Simulation summary

La2NP (R-3m, rhombohedral) (biaxially strained by +1% in the (0001) plane ({111} in cubic notation)) was studied in PBE, where its lattice parameter along the a axis equals 4.025 Å and its cell parameter along the c axis equals 19.77 Å.